| compound | space group | system | theory | remark | result |
|---|---|---|---|---|---|
| ScGaCu2O4 | P-3m1, no. 164 | - | MACE-MPA-0 (machine-learned potential) | - | G_VRH 45.51 GPa; modulus of elasticity (Hill average) 122.3 GPa; elastic modulus C11 184.9 GPa; elastic modulus C12 76.51 GPa; elastic modulus C13 89.38 GPa; elastic modulus C33 347.1 GPa |
| Na3Y3Se5S | Cm | - | r2SCAN | - | ε(0) 12.8 |
| Al2ScYN4 | R-3m, no. 166 | - | PET-MAD-S 1.6 (machine-learned potential) | without LO-TO splitting | highest optical phonon frequency at Γ 735 cm^-1 |
| MnMgTe2 | P-4m2, no. 115 | -1.2% uniaxial deformation along [001] | r2SCAN | - | net magnetic moment μ 0.00 μB per atom |